Q: What does ωB97X-D3(BJ) give for gaseous VCl3(SMe) (name: trichloro(methanethiolato)vanadium)?
A: The maximum bond angle θ(Cl-V-S) is 106 deg.